Calculated properties

Q: What does DFT-PBEsol give for MnGaSi (No. 139) ((001) biaxial strain, ε = +1%) (remark: without LO-TO splitting)?
A: The top optical phonon is 457 cm⁻¹.

Task: estimate the MACE-MPA-0+D3(BJ) (machine-learned potential) result for LaGeNO$_2$ (No. 74) (remark: without LO-TO splitting).
Answer: top optical phonon 737 cm⁻¹

Q: What does PET-OMAD-S (machine-learned potential) give for In$_3$Ga$_2$Al$_2$N$_7$ (No. 119) (remark: without LO-TO splitting)?
A: The top optical phonon is 707 cm⁻¹.

Task: estimate the DFT-HSE06 result for Ca$_2$HgNSb (No. 123) (remark: without LO-TO splitting).
Answer: top optical phonon 447 cm⁻¹

Task: estimate the DFT-r2SCAN result for CaRhNiSi$_2$ (No. 119) (uniaxial strain ε = +1.2% along [110]) (remark: without LO-TO splitting).
Answer: top optical phonon 377 cm⁻¹

Task: estimate the PET-OMat-S (machine-learned potential) result for CaLaPd$_2$As$_2$ (No. 164) (remark: without LO-TO splitting).
Answer: top optical phonon 209 cm⁻¹

Task: estimate the DFT (LDA) result for ordered PbGe$_{0.2}$Sn$_{0.8}$ (No. 119) (at p = 4 GPa) (remark: without LO-TO splitting).
Answer: top optical phonon 202 cm⁻¹

Task: estimate the DFT-PBEsol result for scandium aluminate (No. 161) (remark: without LO-TO splitting).
Answer: top optical phonon 697 cm⁻¹

Task: estimate the DFT-r2SCAN result for ordered InP$_{0.5}$Sb$_{0.5}$ (No. 12) (remark: without LO-TO splitting).
Answer: top optical phonon 186 cm⁻¹

Task: estimate the PBEsol+D3(BJ)-ATM result for tantalum pentoxide (No. 65) ([001], [100] shear strain component = +4.5%) (remark: without LO-TO splitting).
Answer: top optical phonon 861 cm⁻¹

Task: estimate the PET-OMat-S (machine-learned potential) result for MoSi (No. 221) (remark: without LO-TO splitting).
Answer: top optical phonon 270 cm⁻¹

Task: estimate the SevenNet-0 (machine-learned potential) result for Ga$_5$N$_2$As$_2$Sb (No. 160) ((0001) biaxial strain, ε$_∥$ = +2%, ε$_⊥$ = 0) (remark: without LO-TO splitting).
Answer: top optical phonon 518 cm⁻¹

Task: estimate the MACE-MPA-0 (machine-learned potential) result for Al$_5$N$_3$As$_2$ (No. 8) (remark: doubtful: it relaxed to a cell whose proportions differ from the given one's by over 8%; without LO-TO splitting).
Answer: top optical phonon 634 cm⁻¹

Task: estimate the DFT-PBEsol result for TiNi$_5$ (No. 65) (remark: without LO-TO splitting).
Answer: top optical phonon 282 cm⁻¹

Q: What does MACE-MPA-0 (machine-learned potential) give for W$_2$NbC$_2$Si (No. 38) (remark: without LO-TO splitting)?
A: The top optical phonon is 521 cm⁻¹.

Task: estimate the DFT-PBEsol result for GaO (Immm) (at 8 GPa) (remark: without LO-TO splitting).
Answer: top optical phonon 606 cm⁻¹